Computed values

[optB88-vdW//rev-vdW-DF2] dissociation of BHN(C(CH3)(NCH(CH3)2))(CH(CH3)2)* into iPr-amd* and BH* on the Cu(111) surface, iPr-amd: N,N'-diisopropylacetamidinate (remark: the same calculation in rev-vdW-DF2 missed its lab check): activation barrier from the adsorbed reactant = 1.32 eV
[optB88-vdW//rev-vdW-DF2] Rh(CH2CHCH2)_ad → Rh_ad + CH2CHCH2_ad on O/Rh(111) (11.9 preadsorbed O atoms/nm²), supercell area of 1.01 nm² (remark: the same calculation in rev-vdW-DF2 missed its lab check on clean surfaces' barriers; the layer rearranges into a higher form than its reference, and a lower one may exist; the barrier may be too high, as the path starts above the reactants' lowest state): activation barrier from the adsorbed reactant = 2.20 eV, reverse activation barrier from the separately adsorbed products = 1.45 eV
[optB88-vdW//rev-vdW-DF2] the reaction IrI3* → IrI2* + I* on Al/Ir-terminated IrAl(110) (remark: the same calculation in rev-vdW-DF2 missed its lab check): activation barrier from the adsorbed reactant = 0.04 eV
[r2SCAN+rVV10//rev-vdW-DF2] the reaction Ru(EtCp)(dmpd)* → Ru(CH3C(CH)CHC(CH2)CH3)(EtCp)* + H* on Ru(0001) precovered with 1.3 (EtCp) per nm², 1.59 nm² cell, dmpd: 2,4-dimethylpentadienyl (remark: the same calculation in rev-vdW-DF2 missed its lab check on clean surfaces' barriers; the barrier may be too high, as the path starts above the reactants' lowest state): activation barrier from the adsorbed reactant = 0.69 eV, energy of the transition state less that on the clean surface, both relative to the gas = 0.75 eV
[optB88-vdW//rev-vdW-DF2] cleavage of fluorine from surface-bound SiH2F2, with SiH2F and F both staying adsorbed, on tetragonal MoSi2(112) terminated by silicon (remark: the same calculation in rev-vdW-DF2 missed its lab check): activation barrier from the adsorbed reactant = 0.81 eV, energy of the transition state relative to the gas-phase reactant = 0.51 eV
[rev-vdW-DF2] CH2CCHC* → CH2CCC* + H* on Ni/Si-terminated NiSi(111) (remark: this method missed its lab check): activation barrier from the adsorbed reactant = 1.50 eV
[RPBE//rev-vdW-DF2] splitting of adsorbed CH3CH(CH3)CH3 into adsorbed CH3C(CH3)CH3 and one hydrogen adatom on the nitrogen-terminated (10-11) plane of epsilon-phase TaN: activation barrier from the adsorbed reactant = 0.92 eV, energy of the transition state relative to the gas-phase reactant = 0.95 eV
[optB88-vdW//rev-vdW-DF2] W((CH3)3CN)(N(CH3)2)* → W(N(CH3)2)* + (CH3)3CN* on the W(110) surface (remark: the same calculation in rev-vdW-DF2 missed its lab check; an earlier saddle may be higher; the saddle is mainly another motion than the bond's breaking): activation barrier from the adsorbed reactant = 0.66 eV
[rev-vdW-DF2] reaction Mo((CH3)3CN)2* → Mo(CH3C(CH2)(CH3)N)((CH3)3CN)* + H* on Mo(321) (remark: this method missed its lab check): activation barrier from the adsorbed reactant = 0.49 eV
[rev-vdW-DF2] CH3CHCH2* dissociation to CH3CHCH* + H* over the Ru/Si-terminated CsCl-type RuSi(110) slab (remark: this method missed its lab check): activation barrier from the adsorbed reactant = 0.81 eV, energy of the transition state relative to the gas-phase reactant = -0.12 eV
[rev-vdW-DF2] Ir(CH2CHCH)(CO)3(ads) → Ir(CO)3(ads) + CH2CHCH(ads) on IrSi(011) with Si termination, axes b < a < c (remark: this method missed its lab check; a lower path, on which other bonds change too, may exist): activation barrier from the adsorbed reactant = 0.75 eV
[rev-vdW-DF2] reaction AlCpCl2* → AlCl2* + (Cp)* on Al-terminated θ-CuAl2(001) (remark: this method missed its lab check): activation barrier from the adsorbed reactant = 0.37 eV, energy of the transition state relative to the gas-phase reactant = -1.38 eV